First-principles data

the reaction Ru(Me-amd)2(CO)2* → Ru(CH3NC(CH3)NCH2)(Me-amd)(CO)2* + H* on Ru(10-15) precovered with 5.9 O per nm² (1.69 nm² cell, Me-amd: N,N'-dimethylacetamidinate) was studied in harmonic transition-state theory on RPBE//rev-vdW-DF2 (remark: the layer rearranges into a higher form than its reference, and a lower one may exist; the search may have missed a lower arrangement of the layer; may be too fast, as any rise to the separated fragments isn't counted), where its base-10 logarithm of the reaction probability per incident gas molecule at 300 °C, if not blocked by the layer equals -24.3. A free-standing 0.79 nm diameter [110] nanowire of Al3Zr in I4/mmm (D023 structure, 16 atoms per repeat, as Al12Zr4) was studied in r2SCAN (remark: magnetic here, unlike the bulk, perhaps spuriously; another spin state competes), where its largest local magnetic moment on any atom equals 0.08 Bohr magnetons, its algebraically smallest magnetic moment on any atom (largest moment defined as positive) equals 0.00 Bohr magnetons and its sum of local magnetic moments per 16-atom cell equals 0.32 Bohr magnetons. the protolytic elimination of HBr from SiBr$_3$I + HI to form SiBr$_2$I$_2$ in the gas phase was studied in PBE0-D3(BJ)//ωB97X-D3(BJ), where its enthalpy change from reactants to products at 298 K equals 7.6 kJ/mol. aqueous [Sn(C2H8NO)2(OH)2]²⁺ (distorted seesaw, singlet, ligand bound by 2 alcohol OH, protonated at amine N ×2 and coordinated alcohol O ×2; ligand, in any protonation state: ethanolamine) was studied in B3LYP-D4/C-PCM with no outer waters, where its highest harmonic frequency equals 3797 cm⁻¹.